{"formula": "Sc2AsS", "sg": "No. 194", "case": "(20-21) surface", "xc": "r²SCAN", "surface energy [J/m²]": 1.12}
{"formula": "Ba3SeO6", "sg": "C2/m", "case": "(201) surface", "xc": "r²SCAN", "surface energy [J/m²]": 0.67}
{"formula": "copper gallium aluminum sulfide (Cu2GaAlS4)", "sg": "No. 82", "case": "(1 0 1) surface", "xc": "r²SCAN", "surface energy [J/m²]": 0.57}
{"formula": "Cu3SiO4", "sg": "No. 121", "case": "(1 0 1) surface", "xc": "r2SCAN+U+rVV10", "surface energy [J/m²]": 0.96}
{"formula": "yttrium nickel germanide (Y3Ni2Ge3)", "sg": "No. 63", "case": "(0 4 1) surface, nonmagnetic calculation", "xc": "r²SCAN", "surface energy [J/m²]": 1.19}
{"formula": "ZnIn2Se4", "sg": "I-4", "case": "(100) surface", "xc": "r²SCAN", "surface energy [J/m²]": 0.48}
{"formula": "delafossite AgInO2", "sg": "No. 166", "case": "(01-15) surface", "xc": "r²SCAN", "surface energy [J/m²]": 1.01}
{"formula": "niobium nickel silicide (Nb4Ni4Si7)", "sg": "No. 139", "case": "(2 1 1) surface, nonmagnetic calculation", "xc": "r²SCAN", "surface energy [J/m²]": 2.02}
{"formula": "γ-TiAl", "case": "(1 1 0) surface", "xc": "r2SCAN+rVV10", "surface energy [J/m²]": 1.88}
{"formula": "chromium boride (Cr3B2)", "sg": "No. 127", "case": "(2 0 1) surface", "xc": "r²SCAN", "surface energy [J/m²]": 2.97}
{"formula": "MnPd5 intermetallic", "sg": "No. 189", "case": "(10-10) surface", "xc": "r²SCAN", "surface energy [J/m²]": 1.75}
{"formula": "macedonite (PbTiO3)", "case": "(0 0 1) surface", "xc": "r²SCAN", "remark": "may be polar", "surface energy [J/m²]": 2.24}
{"formula": "Nd3N2SeBr", "sg": "Pnma", "case": "(201) surface", "xc": "r2SCAN+D4", "surface energy [J/m²]": 0.62}
{"formula": "Ba2YPaO6", "sg": "Fm-3m", "case": "(111) surface", "xc": "r²SCAN", "remark": "perhaps lowered by a distortion", "surface energy [J/m²]": 1.33}
{"formula": "niobium cobalt germanide (Nb2Co3Ge)", "sg": "No. 194", "case": "(11-21) surface, nonmagnetic calculation", "xc": "PBEsol", "surface energy [J/m²]": 2.73}
{"formula": "rhombohedral BiAlO3", "sg": "R3c", "case": "(0001) surface", "xc": "r2SCAN+rVV10", "surface energy [J/m²]": 1.45}
{"formula": "La2SbTe3", "sg": "P4/nmm", "case": "(111) surface", "xc": "r2SCAN+rVV10", "surface energy [J/m²]": 0.64}
{"formula": "titanium niobium carbide (TiNb4C4)", "sg": "No. 12", "case": "(3 1 -2) surface", "xc": "r²SCAN", "surface energy [J/m²]": 2.00}
{"formula": "scandium zirconium nitride (Sc4ZrN4)", "sg": "No. 87", "case": "(3 1 0) surface", "xc": "r²SCAN", "surface energy [J/m²]": 1.48}
{"formula": "cerium iridium boride (CeIr2B)", "sg": "No. 180", "case": "(10-10) surface", "xc": "r²SCAN", "surface energy [J/m²]": 1.61}
{"formula": "lithium magnesium chloride (Li2Mg3Cl8)", "sg": "No. 12", "case": "(1 0 0) surface", "xc": "r2SCAN+rVV10", "surface energy [J/m²]": 0.13}
{"formula": "strontianite (SrCO3)", "sg": "No. 62", "case": "(1 0 1) surface", "xc": "r²SCAN", "surface energy [J/m²]": 0.53}
{"formula": "lanthanum gold oxide (La3AuO)", "sg": "No. 221", "case": "(2 1 1) surface", "xc": "r2SCAN+rVV10", "surface energy [J/m²]": 0.98}
{"formula": "lanthanum tin oxide (La3SnO2)", "sg": "No. 139", "case": "(1 0 3) surface", "xc": "r²SCAN", "remark": "perhaps lowered by a distortion", "surface energy [J/m²]": 0.88}